Computed values

## LaAg<sub>4</sub>Zn [Cmmm]
r2SCAN results
density: 8.558 g/cm3
mean NN distance: 2.816 Å
a-axis lattice constant: 5.738 Å
unit cell dimension b: 9.400 Å
c: 4.574 Å
d<sub>avg</sub> (Ag site to first-shell neighbours): 2.937 Å

## Rb<sub>2</sub>AgIrF<sub>6</sub> [Fm-3m]
r2SCAN results
density: 5.800 g/cm3
mean NN distance: 2.274 Å
a-axis lattice constant: 8.750 Å
mean bond length between the Ag site and its 6 nearest neighbours: 2.348 Å

## Cd<sub>3</sub>BAsO<sub>3</sub> [P6<sub>3</sub>/mmc]
r2SCAN results
density: 6.462 g/cm3
mean NN distance: 1.925 Å
a-axis lattice constant: 5.024 Å
c: 11.08 Å
d<sub>avg</sub> (Cd site to first-shell neighbours): 2.421 Å

## ZnBe<sub>4</sub>Se<sub>2</sub>Te<sub>3</sub> [I-4m2]
r2SCAN results
density: 4.959 g/cm3
mean NN distance: 2.373 Å
a-axis lattice constant: 3.928 Å
c: 27.88 Å
mean bond length between the Be site and its 4 nearest neighbours: 2.370 Å

## AuIrO<sub>2</sub> [P6<sub>3</sub>/mmc]
r2SCAN results
density: 13.15 g/cm3
mean NN distance: 2.071 Å
a-axis lattice constant: 3.188 Å
c: 12.08 Å
mean bond length between the Ir site and its 6 nearest neighbours: 2.071 Å

## PdAuZn [I4mm]
r2SCAN results
density: 13.43 g/cm3
mean NN distance: 2.628 Å
a-axis lattice constant: 2.947 Å
c: 10.50 Å
mean bond length between the Zn site and its 12 nearest neighbours: 2.748 Å

## CaPb<sub>2</sub>BrCl<sub>5</sub> [Cm]
r²SCAN+rVV10 results
density: 4.452 g/cm3
mean NN distance: 2.797 Å
a-axis lattice constant: 16.55 Å
unit cell dimension b: 4.287 Å
c: 7.490 Å
β angle of the conventional unit cell: 92.46 °

## ZrVSe<sub>2</sub>Te<sub>2</sub> [P3m1]
r²SCAN+rVV10 results
density: 5.935 g/cm3
mean NN distance: 2.670 Å
a-axis lattice constant: 3.741 Å
c: 12.82 Å
mean bond length between the V site and its 6 nearest neighbours: 2.648 Å

## AlIn<sub>2</sub>Se<sub>2</sub>O<sub>2</sub> [C2/m]
r2SCAN results
density: 6.023 g/cm3
mean NN distance: 2.214 Å
a-axis lattice constant: 10.40 Å
unit cell dimension b: 2.864 Å
c: 8.743 Å
β angle of the conventional unit cell: 109.0 °

## NbZn2Al3 [P4/mmm]
r2SCAN results
density: 5.325 g/cm3
mean NN distance: 2.798 Å
a-axis lattice constant: 2.800 Å
c: 12.12 Å
mean bond length between the Zn site and its 8 nearest neighbours: 2.798 Å

## Ta<sub>4</sub>AuC<sub>2</sub>S [P-6m2]
r2SCAN results
density: 14.32 g/cm3
mean NN distance: 2.317 Å
a-axis lattice constant: 3.242 Å
c: 12.44 Å
mean bond length between the Ta site and its 3 nearest neighbours: 2.186 Å

## K₂RbGd₃S₆ [C2/m]
PBEsol results
density: 4.386 g/cm3
mean NN distance: 2.866 Å
a-axis lattice constant: 7.015 Å
unit cell dimension b: 12.15 Å
c: 7.717 Å
β angle of the conventional unit cell: 107.6 °

## NbWS<sub>4</sub> [P2/m]
r²SCAN+D3(BJ) results
density: 6.072 g/cm3
mean NN distance: 2.430 Å
mean nearest-neighbour (NN) distance of niobium for a coordination number of 6: 2.462 Å
mean nearest-neighbour (NN) distance of tungsten for a coordination number of 6: 2.423 Å

## CdMgO2 [P63/mmc]
r2SCAN results
density: 4.446 g/cm3
mean NN distance: 1.942 Å
a-axis lattice constant: 3.486 Å
c: 11.97 Å
mean bond length between the Mg site and its 2 nearest neighbours: 1.812 Å

## NbOsP [F-43m]
r2SCAN results
density: 10.30 g/cm3
mean NN distance: 2.543 Å
a-axis lattice constant: 5.872 Å
mean bond length between the P site and its 4 nearest neighbours: 2.543 Å

## AuGeP [R3m]
r2SCAN results
density: 8.978 g/cm3
mean NN distance: 2.550 Å
a-axis lattice constant: 3.568 Å
c: 15.12 Å
mean bond length between the Au site and its 7 nearest neighbours: 2.836 Å

## KTaO3 [R-3]
r2SCAN results
density: 5.853 g/cm3
mean NN distance: 2.075 Å
a-axis lattice constant: 5.440 Å
c: 17.81 Å
mean nearest-neighbour (NN) distance of tantalum for a coordination number of 6: 2.001 Å
measured: KTaO3 (cubic perovskite, Pm-3m): density 7.022 g/cm³ (calculated from crystal structure)

## NbRh3 [Pm-3m], +1.5% biaxial strain in the (110) plane
r2SCAN results
density: 11.30 g/cm3
mean NN distance: 2.711 Å
shortest bond length from Rh to its first coordination sphere: 2.711 Å
largest Rh–ligand distance in the first coordination shell: 2.775 Å
(110) out-of-plane strain: -0.856 %

## CaZn<sub>2</sub>Ag<sub>2</sub> [I4/mmm]
r2SCAN results
density: 6.421 g/cm3
mean NN distance: 2.679 Å
a-axis lattice constant: 4.227 Å
c: 11.19 Å
mean bond length between the Zn site and its 9 nearest neighbours: 2.879 Å

## Y<sub>3</sub>LuZn<sub>2</sub>In<sub>2</sub> [I4mm]
r2SCAN results
density: 6.929 g/cm3
mean NN distance: 3.099 Å
a-axis lattice constant: 5.113 Å
c: 14.70 Å
mean nearest-neighbour (NN) distance of yttrium for a coordination number of 14: 3.365 Å
mean nearest-neighbour (NN) distance of lutetium for a coordination number of 14: 3.340 Å

## Cu<sub>2</sub>Al [Cmc2<sub>1</sub>]
r2SCAN results
density: 6.670 g/cm3
mean NN distance: 2.524 Å
a-axis lattice constant: 2.666 Å
unit cell dimension b: 8.394 Å
c: 6.856 Å
d<sub>avg</sub> (Cu site to first-shell neighbours): 2.586 Å

## ZrRhAl2 [P4/mmm]
r2SCAN results
density: 6.284 g/cm3
mean NN distance: 2.816 Å
a-axis lattice constant: 3.983 Å
c: 4.133 Å
mean bond length between the Rh site and its 12 nearest neighbours: 2.852 Å

## Na<sub>2</sub>BaSrAs<sub>2</sub> [P-4m2]
r2SCAN results
density: 3.527 g/cm3
mean NN distance: 3.165 Å
mean nearest-neighbour (NN) distance of strontium for a coordination number of 4: 3.135 Å
mean nearest-neighbour (NN) distance of barium for a coordination number of 4: 3.227 Å

## CuNiGe<sub>4</sub> [R-3m]
r2SCAN results
density: 7.110 g/cm3
mean NN distance: 2.476 Å
a-axis lattice constant: 4.067 Å
c: 20.18 Å
d<sub>avg</sub> (Ge site to first-shell neighbours): 2.655 Å